DFT results

With r²SCAN, we obtain for hexagonal Ta4PdS8 [No. 194] a plasma frequency ωp of 1.76 eV, an rms band velocity at the Fermi level of 2.22 ×10⁵ m/s, a ρ0λ product of 37.3 ×10⁻¹⁶ Ω m², a ħω_p,min of 1.73 eV, a largest principal plasma frequency of 1.80 eV and a ρ0λ along the best axis of 35.0 ×10⁻¹⁶ Ω m².
Calculations on tetragonal FeCaSi3 [No. 107] with r²SCAN yield a plasma frequency ωp of 2.49 eV, an rms band velocity at the Fermi level of 2.79 ×10⁵ m/s, a ρ0λ product of 24.6 ×10⁻¹⁶ Ω m², a ħω_p,min of 2.06 eV, a largest principal plasma frequency of 2.67 eV and a ρ0λ along the best axis of 21.5 ×10⁻¹⁶ Ω m².